Task: estimate the DD-PBE0 on HSE06 geometries result for Rh on Ga's site in InGaZnO4 (P2/m) (Ga and Zn ordered in rows, charge +1, spin 1/2, about Cs symmetry, nucleus: Rh with 5 O at 1.86 to 2.05 Å, part of the defect and with the most spin) (remark: transition-metal guests' couplings missed their lab check; the orbital term is left out, and may be large).
Answer: isotropic ¹⁰³Rh hyperfine coupling a 49.9 MHz and axial ¹⁰³Rh hyperfine coupling b (A∥ = a + 2b) 24.7 MHz

Task: estimate the r2SCAN meta-GGA result for an O atom (bonded to 1 In, 1 Ga and 2 Zn; 2.70 Å from the defect) at interstitial H (charge -1; as H on metal; nearest metals Zn at 1.9 Å, In at 1.9 Å, Ga at 2.6 Å, In at 2.8 Å and Zn at 2.8 Å) in amorphous oxide with a metal composition of In:Ga:Zn = 1:3:2 (remark: such values missed their lab check; a learned potential made the glass; usually not the lowest form at this charge; includes a lasting rearrangement of the glass).
Answer: NQCC C_Q for ¹⁷O 1.28 MHz and quadrupolar asymmetry 0.41

Q: What does r2SCAN+rVV10 give for Al(CH3)2Cl/Ru(10-10) (clean surface) (coverage 1.09 per nm², intact) (remark: this method missed its lab check; at best metastable, as a reacted form is lower in r2SCAN+rVV10)?
A: The E_ads (vs. ½ [AlMe2Cl]2) is -2.37 eV.

Task: estimate the scalar-relativistic r2SCAN result for a pair of neutral C and Bi atoms in vacuum (lowest electronic state found, positive if the Bi end is positive).
Answer: μ at 1.1 Å separation 0.32 D, μ at 1.2 Å separation 1.05 D, μ at 1.3 Å separation 1.44 D, μ at 1.4 Å separation 1.68 D, μ at 1.5 Å separation 1.87 D and μ at 1.6 Å separation 2.05 D

Task: estimate the r2SCAN+rVV10 result for the reaction Si-O + HF → Si-F + H-O of one molecule with one Si-O bond in Si32P4O74 supercell representing PSG with Si/P = 8 (at one 1.61 Å bond picked as typical, with the attacked Si bonded to 4 O, and the leaving O to 2 Si at an angle of 162° to the bond) (remark: this method missed its lab check on reaction energies; the glass is a bond-switching model).
Answer: Gibbs free energy of reaction at 25 °C with each gas at 1 bar 0.23 eV, Gibbs free energy of reaction at 400 °C with each gas at 1 bar 0.81 eV and Gibbs free energy of reaction at 900 °C with each gas at 1 bar 1.55 eV

Task: estimate the ωB97M-V//PBE0-D3(BJ) result for the gas-phase reaction GeMe3(NEt2) → GeHMe3 + EtN=CHMe (remark: not checked against measurements).
Answer: ΔH_rxn at 298 K 81.4 kJ/mol, Gibbs free energy of reaction at 298 K and 1 bar 29 kJ/mol, Gibbs free energy of reaction at 500 K and 1 bar -8 kJ/mol and Gibbs free energy of reaction at 700 K and 1 bar -46 kJ/mol

Q: What does transition-state theory with Eckart tunneling on PW6B95-D3(BJ)//ωB97X-D3(BJ) give for the reaction of SiHCl3 with HI to form SiHCl2I and HCl in the gas phase (remark: the same calculation in ωB97M-V missed its lab check on rates)?
A: The log10 k at 100 °C (high-pressure limit, k in cm³ molecule⁻¹ s⁻¹) is -35.2, the log10 k at 200 °C (high-pressure limit, k in cm³ molecule⁻¹ s⁻¹) is -30.5, the log10 k at 300 °C (high-pressure limit, k in cm³ molecule⁻¹ s⁻¹) is -27.3 and the log10 k at 400 °C (high-pressure limit, k in cm³ molecule⁻¹ s⁻¹) is -25.1.

Q: What does TASK on r2SCAN geometries give for Si3Ge (P-4m2) with In on 6.25% of the Ge sites (7.5×10²⁰ cm⁻³) (ordered alloy, periodic array of neutral dopants, at the undoped r2SCAN lattice, no spin-orbit coupling) (remark: not checked against measurements)?
A: The v_doped/v_undoped (band velocity at the Fermi surface, supercell folding corrected) is 0.97, the spectral weight of the band crossing E_F after unfolding is 80 %, the In contribution to the band at the Fermi level is 8.1 % and the projected weight of the undoped band on the atom to be replaced, at the Fermi surface is 2.2 %.